DFT results

* intermetallic Ag₂Co₃ (R3̄m): GGA-PBEsol density of states within about 0.2 eV of the Fermi level 0.870 states/eV per atom, spin polarisation near the Fermi level -66.28 %, largest spin moment on one atom 1.726 μB
* Ru3NiSi4 (Pm), -3.6% biaxial strain in the (100) plane, other dimensions held: r2SCAN+rVV10 density of states within about 0.2 eV of the Fermi level 0.336 states/eV per atom
* NiZnTe₂ (nickel zinc telluride) (R3m): LDA density of states within about 0.2 eV of the Fermi level 0.745 states/eV per atom, mean Fermi velocity 4.655 10⁵ m/s
* intermetallic SrPdGa₃ (Cmcm), +2% [100] uniaxial strain: WC density of states within about 0.2 eV of the Fermi level 0.305 states/eV per atom
* Zr₄CN₃ (Cmmm), biaxially strained by +1.5% in the (001) plane: RPBE density of states within about 0.2 eV of the Fermi level 0.289 states/eV per atom
* CdSnSe₂Te (R3m): LDA density of states within about 0.2 eV of the Fermi level 0.461 states/eV per atom
* corundum-type Ti₂O₃ (R3̄c), biaxially strained by +3% in the (0001) plane: GFN1-xTB (tight binding) density of states within about 0.2 eV of the Fermi level 1.852 states/eV per atom, energy relative to the unstrained cell 13.78 meV/atom, mean in-plane stress, positive in tension 7.307 GPa
* intermetallic Li₃Cd (Fm3̄m): LDA density of states within about 0.2 eV of the Fermi level 0.430 states/eV per atom, mean Fermi velocity 7.942 10⁵ m/s
* CuSbBiS (P4/nmm), pressure: 3 GPa: LDA density of states within about 0.2 eV of the Fermi level 0.426 states/eV per atom
* CeMgBiSb (P4/nmm): GGA-PBE density of states within about 0.2 eV of the Fermi level 1.910 states/eV per atom, spin polarisation near the Fermi level 83.44 %, largest spin moment on one atom 1.120 μB
* intermetallic WRe (Cmmm), (100)-plane biaxial strain: +2%, cell clamped out of plane: r²SCAN density of states within about 0.2 eV of the Fermi level 0.792 states/eV per atom, mean Fermi velocity 6.998 10⁵ m/s, energy relative to the unstrained cell 26.69 meV/atom, mean in-plane stress, positive in tension 13.68 GPa
* CaPtCdSn (Amm2), +3% biaxial strain in the (010) plane, other dimensions held: GGA-PBE density of states within about 0.2 eV of the Fermi level 0.360 states/eV per atom